First-principles data

EAM (force field) gives WPt2Ni [Pmmm] a Hill shear modulus of 51.66 GPa, a Young's modulus (Voigt–Reuss–Hill average) of 143.2 GPa, a Voigt-Reuss-Hill Poisson ratio ν_VRH of 0.386, an isotropic aggregate V_P of 3.936 km s⁻¹, an aggregate shear-wave velocity V_S of 1.697 km s⁻¹ and an elastic Debye temperature θ_D of 233.3 K.
DFT (PBEsol) predicts that CdCN2 (cadmium cyanamide) [R-3m] (sheared by +3.6% between the [11-20] and [1-100] axes) has a wavenumber of the lowest-lying optical phonon at the Brillouin zone centre (negative if imaginary) of 182.2 cm^-1, a one-third of the trace of the high-frequency dielectric tensor of 4.566 and a long-wavelength index of refraction (isotropic average) of 2.137.
HSE06 hybrid DFT predicts that ordered Sr0.5Ca0.5Al0.5Ga0.5 [F-43m] has a bulk elastic modulus of 34 GPa.
HISS+SOC gives CuIn4AlTe8 [P-42m] a computed lowest direct band-gap energy E_dir of 1.288 eV and a m_h* (harmonic average over directions) of 0.244 m₀.
DFT (PBEsol) gives CTiV [P-3m1] (superlattice, 2/2 stacking) a volume of 11.6 Å³ per atom.
DFT (PBEsol) predicts that ordered ZnYCuAs1.5P0.5 [Cm] (-2% (001) biaxial strain) has a volume of 18.2 Å³ per atom.
PET-OMat-S (machine-learned potential) predicts that TlCu3SeS [C2/m] (remark: doubtful: the cell and its end members may not have kept one structure) has a mixing enthalpy with respect to C2/m TlCu3Se2 and C2/m TlCu3S2 of 4.498 meV atom⁻¹.
DFT (PBEsol) predicts that ordered CdBe2S1.5Se1.5 [P3m1] (remark: without LO-TO splitting) has a maximum zone-center phonon frequency (no LO-TO splitting) of 633 cm^-1.